DFT results

Crystal; Symmetry; Case; Functional; Remark; Bulk modulus [GPa]
AsP; C2/m; -; DFT-PBEsol; -; 60
MgSnBr6; R-3; -; DFT-PBEsol; -; 24
FeCoNi14; Amm2; -; MACE-MPA-0 (machine-learned potential); -; 207
AgCu7; P2/m; -; EAM (force field); -; 101
InNiGaF6; P312; -; PET-OMat-S (machine-learned potential); -; 38
TaTiV5Pd; Immm; -; PET-OMat-S (machine-learned potential); -; 169
Ti3Fe2Ag; P4/mmm; -; PET-OMat-S (machine-learned potential); -; 140
CuAgSbO3; Pc; -; DFT-PBEsol; -; 77
Ti2Cu2GeSiSb2; P-4m2; on the lattice of Zr2Cu2GeSiSb2; DFT-PBEsol; -; 73
Ga2Al3As4Sb; Imm2; -; PET-OMat-S (machine-learned potential); -; 60
Ta2Re4W; C2/m; -; MACE-MPA-0 (machine-learned potential); -; 343
RePt3O6; Cmmm; -; DFT-HSE06; doubtful: the cell is unstable against strain in DFT; 266